Simulation summary

r²SCAN+rVV10 run on Rb2La2CeS6 (space group C2/m) finished: me* (DOS) = 34 mₑ, Nc at room temperature = 5.1e+21 per cm³, energy separation to the next conduction band = 0.14 eV, effective mass of holes = 2.1 mₑ, density of states effective mass of holes = 3.0 mₑ, effective valence band density of states (300 K) = 1.3e+20 per cm³
r2SCAN run on RbLiZnSe2 (space group I-4m2) finished: me* (DOS) = 0.22 mₑ, Nc at room temperature = 2.7e+18 per cm³, energy separation to the next conduction band = 1.40 eV, effective mass of holes = 1.5 mₑ, density of states effective mass of holes = 6.1 mₑ, effective valence band density of states (300 K) = 3.7e+20 per cm³
r2SCAN run on cupric selenide (space group F-43m) finished: ħω_p (intraband, unscreened) = 5.78 eV, lowest plasmon energy = 2.46 eV, transparency window width above the plasmon energy = 0.04 eV, negative of the ratio of the real to the imaginary part of the permittivity at 633 nm = 4.3, percentage of solar radiation absorbed by an opaque slab = 26 %, T_vis of a 10 nm film = 87 %
r²SCAN+rVV10 shifted to the HSE06 gap run on Na4Ra3P4 (space group Immm) finished: computed excess of the optical onset over the energy gap = 0.62 eV, optical absorption edge at 10 μm⁻¹ (direct transitions only) = 2.72 eV, α_dir(589 nm) = 3.5 per μm, ideal solar cell efficiency for a 0.5 μm thick absorber with direct absorption only = 20.4 %
r2SCAN run on Sr3PdGa3 (space group C2/m) finished: ωp = 2.51 eV, RMS Fermi velocity = 2.87 ×10⁵ m/s, ρλ = 24.8 ×10⁻¹⁶ Ω m², ωp,min = 1.47 eV, largest intraband plasma frequency = 3.45 eV, best-axis ρλ = 14.3 ×10⁻¹⁶ Ω m²
r2SCAN run on W3Mn (space group Pm-3n) finished: reflectivity at 450 nm = 57 %, reflectivity at 550 nm = 62 %, reflectivity at 633 nm = 65 %, reflectivity at 650 nm = 65 %
r2SCAN run on Sc3Mg3Pt2Au (space group P-62m) finished: shear modulus μ = 13.3 GPa, Young's modulus E = 38.2 GPa, Poisson's ratio (μ) = 0.43, mass density = 7.62 g/cm3, B = 97.2 GPa, universal elastic anisotropy index = 5.0
r2SCAN run on YTaPt6 (space group P4/mmm) finished: cell volume per atom = 16 Å^3/atom
r²SCAN+rVV10 run on PdCrTe4 (space group C2/m) finished: nearest-neighbour Cr–Te distance = 2.70 Å, nearest-neighbour Pd–Te distance = 2.70 Å
HSE06 run on LaVN3 (space group P1) finished: computed electronic band gap = 2.0 eV
r²SCAN+U+rVV10 run on VNCl4 (space group P-1) finished: effective mass mn* for electrons 2° away from [111] = 4.9 mₑ, effective mass mn* for electrons 7° away from [1−10] = 30 mₑ
r2SCAN run on Pd8SbAs2 (space group C2/m) finished: ρλ along the worst axis = 22.9 ×10⁻¹⁶ Ω m²
r2SCAN run on Y2AgIn2 (space group Amm2) finished: stiffness coefficient c44 = 45.4 GPa, stiffness coefficient c55 = 34.3 GPa, stiffness coefficient c66 = 38.9 GPa
r2SCAN run on SrCa3Zn4 (space group P4/mmm) finished: shear modulus μ = 21.7 GPa, Young's modulus E = 53.6 GPa, Poisson's ratio (μ) = 0.24, mass density = 3.80 g/cm3, B = 33.9 GPa, universal elastic anisotropy index = 0.49
r2SCAN run on BaAg2Pa2O7 (space group Immm) finished: electron m* (∥ b) = 0.47 mₑ, electron effective mass along the a axis = 0.70 mₑ, me* along c = 1.3 mₑ
r²SCAN+rVV10 run on MnTeS (space group P3m1) finished: average Mn Bader charge = 1.09 e, average Te Bader charge = -0.23 e, average S Bader charge = -0.85 e